When CdCuZnTe3 [Imm2] (+1% uniaxial strain along [010], other dimensions held) is calculated with GGA-PBEsol, the density of states within about 0.2 eV of the Fermi level is 0.444 states/eV per atom, the energy relative to the unstrained cell is 0.616 meV/atom and the uniaxial stress, positive in tension is 0.718 GPa.
When Cr4MnFeB4 [No. 83] (+1.5% axial strain in the [001] direction) is calculated with WC, the density of states within about 0.2 eV of the Fermi level is 0.785 states/eV per atom, the spin polarisation near the Fermi level is 7.73 % and the largest spin moment on one atom is 1.426 μB.
When Ir2GeSi [No. 31] is calculated with GGA-PBEsol, the density of states within about 0.2 eV of the Fermi level is 0.512 states/eV per atom.
When Ni3Pt [No. 221] (fixed Ni3Fe cell) is calculated with GGA-PBEsol, the density of states within about 0.2 eV of the Fermi level is 1.590 states/eV per atom, the spin polarisation near the Fermi level is -47.96 %, the largest spin moment on one atom is 0.524 μB, the Drude plasma energy (mean over directions) is 6.982 eV and the resistivity times mean free path, ρλ (mean over directions) is 4.265 10⁻¹⁶ Ω m².
When NbN [Fm-3m] (at 4 GPa) is calculated with r²SCAN, the density of states within about 0.2 eV of the Fermi level is 0.431 states/eV per atom and the mean Fermi velocity is 8.883 10⁵ m/s.
When a 2D sheet of NbMoSe4 (under an in-plane biaxial strain of +1.6%) is calculated with GFN1-xTB (tight binding), the density of states within about 0.2 eV of the Fermi level is 0.754 states/eV per atom, the energy relative to the unstrained cell is 4.032 meV/atom and the mean in-plane stress, positive in tension is 1.169 N/m.
We ran r²SCAN on SnPb2CGe2 [P3m1] and found that its density of states within about 0.2 eV of the Fermi level is 0.392 states/eV per atom.
We ran DFT-LDA on PtReS3Se [No. 156] and found that its density of states within about 0.2 eV of the Fermi level is 0.883 states/eV per atom and its largest spin moment on one atom is 0.000 μB.
When HfTa2CN2 [No. 156] is calculated with r2SCAN+rVV10, the density of states within about 0.2 eV of the Fermi level is 0.362 states/eV per atom.
We ran r²SCAN on HfTa2N3 [No. 164] (fixed HfZr2N3 cell) and found that its density of states within about 0.2 eV of the Fermi level is 0.398 states/eV per atom.
We ran DFT-LDA on WIrO4 [No. 65] (-2.4% strain along [010], no Poisson relaxation) and found that its density of states within about 0.2 eV of the Fermi level is 0.262 states/eV per atom, its energy relative to the unstrained cell is 13.22 meV/atom and its uniaxial stress, positive in tension is -15.53 GPa.
When SnSi2 [No. 74] is calculated with DFT-LDA, the density of states within about 0.2 eV of the Fermi level is 0.131 states/eV per atom.